compound  space group  system  theory  remark  formation energy [eV]
V$_6$PtNi  Pm$\bar{3}$  point defect Va$_\text{Pt}^{0}$, relative to the pure elements, supercell of 32 atoms  PBEsol  -  4.80
Pd$_4$Ge  Cmmm  point defect H$_\text{i}^{0}$, 30-atom host supercell, Ge-rich regime  PBEsol  -  -0.34
BaSr2Ag6  P6/mmm  neutral Ag interstitial, 27-atom cell, from the pure elements  PET-MAD-S 1.6 (machine-learned potential)  -  0.70
sodalite-type ZnO  -  point defect Vac$_\text{O}^{0}$, 24-atom host supercell, Zn-rich regime  HSE06  doubtful: it includes the strain energy of another functional's geometry  0.99